Simulation summary

Ti8O13 [R-3], V_{Ti}^× center by r²SCAN+rVV10 -> change of the net moment by a vacancy 0.00 μB